According to r2SCAN ΔSCF on r2SCAN+rVV10 geometries, a B atom (in BCl2; bonded to 2 Cl, and to 3 Co of the surface) of the adsorbed product of the step BCl3 → BCl2* + Cl* on bare Co(0001) surface (coverage 1.19 × 10¹⁴ cm⁻²) (remark: its lab check passed, but had no case like this; the product may have lower forms) has a B 1s core-level binding energy relative to E$_F$ (calibrated against one experimental peak) of 190.23 eV.